Computed values

[DFT (PBEsol)] rhombohedral BiScBa2O6 (R-3) (remark: doubtful): hole mass (harmonic mean over directions) = 1.889 m_e